{"formula": "reaction Ru(PhEt)(chd)(g) + 4 N2H4(g) → Ru(s) + C6H6(g) + 8 HCN(g) + 10 H2(g)", "case": "PhEt: ethylbenzene, chd: 1,3-cyclohexadiene", "xc": "optB88-vdW//rev-vdW-DF2", "remark": "this method missed its lab check, putting depositions too far uphill", "electronic reaction energy ΔE_r [eV]": 8.72, "free energy of reaction, ΔG_r, at 200 °C and a partial pressure of 1 bar for each gas [eV]": -3.47, "free energy of reaction, ΔG_r, at 300 °C and a partial pressure of 1 bar for each gas [eV]": -5.43, "free energy of reaction, ΔG_r, at 400 °C and a partial pressure of 1 bar for each gas [eV]": -7.43}
{"formula": "the reaction Mo(CH2CHCH2)4(g) + 6 N2H4(g) → Mo(s) + 12 HCN(g) + 16 H2(g)", "xc": "r2SCAN+rVV10//rev-vdW-DF2", "remark": "this method missed its lab check, putting depositions too far uphill", "electronic reaction energy ΔE_r [eV]": 15.89, "free energy of reaction, ΔG_r, at 200 °C and a partial pressure of 1 bar for each gas [eV]": -2.45, "free energy of reaction, ΔG_r, at 300 °C and a partial pressure of 1 bar for each gas [eV]": -5.39, "free energy of reaction, ΔG_r, at 400 °C and a partial pressure of 1 bar for each gas [eV]": -8.38}
{"formula": "the reaction RhCl(PF3)2(g) + 2 N2O(g) → Rh(s) + 2 POF3(g) + 1/2 Cl2(g) + 2 N2(g)", "xc": "optB88-vdW//rev-vdW-DF2", "remark": "this method missed its lab check, putting depositions too far uphill", "electronic reaction energy ΔE_r [eV]": -5.48, "free energy of reaction, ΔG_r, at 200 °C and a partial pressure of 1 bar for each gas [eV]": -6.43, "free energy of reaction, ΔG_r, at 300 °C and a partial pressure of 1 bar for each gas [eV]": -6.60, "free energy of reaction, ΔG_r, at 400 °C and a partial pressure of 1 bar for each gas [eV]": -6.77}
{"formula": "the reaction IrH(PF3)4(g) + 1/2 N2H4(g) → Ir(s) + 4 PF3(g) + NH3(g)", "xc": "rev-vdW-DF2", "remark": "this method missed its lab check, putting depositions too far uphill", "electronic reaction energy ΔE_r [eV]": 1.05, "free energy of reaction, ΔG_r, at 200 °C and a partial pressure of 1 bar for each gas [eV]": -1.82, "free energy of reaction, ΔG_r, at 300 °C and a partial pressure of 1 bar for each gas [eV]": -2.37, "free energy of reaction, ΔG_r, at 400 °C and a partial pressure of 1 bar for each gas [eV]": -2.91}